DFT results

Q: What does rev-vdW-DF2 give for chd adsorbed on Ir(111) precovered with 6.8 Cl per nm² (1.03 nm² cell, chd: 1,3-cyclohexadiene)?
A: The net adsorbate charge (Bader partitioning of the electron density) is 0.03 e, the adsorbate-induced work function change is -0.33 eV and the highest harmonic vibrational frequency of the adsorbate is 3052 cm⁻¹.

Task: estimate the rev-vdW-DF2 result for SiH4 adsorbed on Co/Si-terminated CoSi(100) precovered with 3.4 CH2CHCH2 per nm² (1.17 nm² cell) (remark: the layer rearranges into a higher form than its reference, and a lower one may exist; it may split as it lands).
Answer: net adsorbate charge (Bader partitioning of the electron density) -0.12 e, adsorbate-induced work function change 0.17 eV and highest harmonic vibrational frequency of the adsorbate 2108 cm⁻¹

Q: What does rev-vdW-DF2 give for Rh(C2H4)2Cp adsorbed on Rh(211) precovered with 7.9 NH per nm² (slab area 1.78 × 10⁻¹⁴ cm² per cell)?
A: The net adsorbate charge (Bader partitioning of the electron density) is -0.02 e, the adsorbate-induced work function change is -0.11 eV and the highest harmonic vibrational frequency of the adsorbate is 3153 cm⁻¹.

Task: estimate the rev-vdW-DF2 result for Ru(cyclo[CCHCHCHCH])Cp adsorbed on Al/Ru-terminated RuAl(110) (remark: an adsorbate's ring lies on the surface, and has nearly left its metal).
Answer: net adsorbate charge (Bader partitioning of the electron density) -0.83 e, ΔΦ upon adsorption (1 adsorbate per 1.77 nm²) -0.60 eV and highest harmonic vibrational frequency of the adsorbate 3157 cm⁻¹

Q: What does r²SCAN+rVV10 give for AsH3 on fluorinated rutile TiO2(110) (5.2 terminal F and 5.2 bridging F per nm²) (0.87 intact molecules per nm²) (remark: the surface is metastable, as it has a lower form)?
A: The Bader net charge on the adsorbed molecule or its fragments is 0.04 e and the VL shift upon adsorption is -0.12 eV.

Q: What does rev-vdW-DF2 give for CO-precovered Mo(110) (7.1 CO per nm²) with adsorbed CH3OH (slab area 1.12 × 10⁻¹⁴ cm² per cell)?
A: The net adsorbate charge (Bader partitioning of the electron density) is 0.07 e, the adsorbate-induced work function change is -0.59 eV and the highest harmonic vibrational frequency of the adsorbate is 3108 cm⁻¹.

Task: estimate the rev-vdW-DF2 result for Ru(acac)3 adsorbed on Ru(0001) precovered with 5.7 CO per nm² (1.59 nm² cell, acac: acetylacetonate).
Answer: net adsorbate charge (Bader partitioning of the electron density) -0.41 e, adsorbate-induced work function change -1.62 eV and highest harmonic vibrational frequency of the adsorbate 3112 cm⁻¹